compound & space group & system & functional & electron DP constant [eV] \\
\hline
Ga$_2$TeS$_2$ & I4$_1$md & - & strained cells' levels (r2SCAN, without spin-orbit coupling) & 1.0 \\
mercury cadmium telluride HgCd$_4$Te$_5$ & R3m & - & strained cells' levels (r2SCAN, without spin-orbit coupling) & 5.2 \\
mercury beryllium telluride Hg$_2$BeTe$_3$ & Cc & - & strained cells' levels (r2SCAN, without spin-orbit coupling) & 6.0 \\
wurtzite CdSe & P63mc & - & strained cells' levels (r2SCAN, without spin-orbit coupling) & 4.2 \\
Cs$_2$SiSe$_3$ & C2/m & - & strained cells' levels (r2SCAN, without spin-orbit coupling) & 0.7 \\
magnesium cadmium telluride Mg$_2$CdTe$_3$ & Cc & - & strained cells' levels (r2SCAN, without spin-orbit coupling) & 4.0 \\
yttrium scandium nitride Y$_2$ScN$_3$ & P$\bar{3}$m1 & temperature: 300, bands: hse06, carriers: electrons, doping: 19 & strained cells' levels (r2SCAN, without spin-orbit coupling) & 5.1 \\
B3 beryllium telluride & - & - & strained cells' levels (r2SCAN, without spin-orbit coupling) & 2.8 \\
sodium zinc oxide Na$_2$ZnO$_2$ & P2$_1$/c & - & strained cells' levels (r2SCAN, without spin-orbit coupling) & 2.3 \\
magnesium beryllium telluride MgBeTe$_2$ & I$\bar{4}$2d & - & strained cells' levels (r2SCAN, without spin-orbit coupling) & 2.2 \\
Cu$_2$MgGeTe$_4$ & I$\bar{4}$2m & - & strained cells' levels (r2SCAN, without spin-orbit coupling) & 3.3 \\
lithium bismuth palladium oxide LiBiPd$_2$O$_4$ & P4/nmm & - & strained cells' levels (r2SCAN, without spin-orbit coupling) & 0.3 \\
strontium bismuth telluride SrBi$_2$Te$_4$ & R$\bar{3}$m & - & strained cells' levels (r2SCAN, without spin-orbit coupling) & 3.4 \\
Al$_2$TeSe$_4$ & I4/m & - & strained cells' levels (r2SCAN, without spin-orbit coupling) & 3.0 \\
chalcopyrite silver aluminum telluride & - & - & strained cells' levels (r2SCAN, without spin-orbit coupling) & 6.3 \\
strontium thiogallate & Cccm & - & strained cells' levels (r2SCAN, without spin-orbit coupling) & 0.8 \\
OsSbTe & P2$_1$/c & - & strained cells' levels (r2SCAN, without spin-orbit coupling) & 3.1 \\
Cu$_2$ZnGeSe$_2$S$_2$ & Pmn2$_1$ & - & strained cells' levels (r2SCAN, without spin-orbit coupling) & 6.1 \\
Ag1 La3 S7 Sn1 & P6_3, #173 & - & strained cells' levels (r2SCAN, without spin-orbit coupling) & 1.8 \\
chalcopyrite cadmium germanium phosphide & - & temperature: 600, bands: hse06, carriers: electrons, doping: 19 & strained cells' levels (r2SCAN, without spin-orbit coupling) & 7.7 \\
stannite CuZn$_2$InSe$_4$ & - & - & strained cells' levels (r2SCAN, without spin-orbit coupling) & 5.4 \\
cesium silver telluride CsAgTe$_2$ & C2/m & - & strained cells' levels (r2SCAN, without spin-orbit coupling) & 1.1 \\
Mg$_5$Se$_4$S & Cmc2$_1$ & temperature: 900, bands: hse06, carriers: electrons, doping: 19 & strained cells' levels (r2SCAN, without spin-orbit coupling) & 3.2 \\
wolframite-type magnesium tungstate & P2/c & - & strained cells' levels (r2SCAN, without spin-orbit coupling) & 0.8 \\